First-principles data

orthorhombic BaO6Ru2 (100) [Pbam, no. 55], 6.0-Å-thick slab | SevenNet-l3i5 (machine-learned potential) | surface formation energy: 0.74 J m⁻²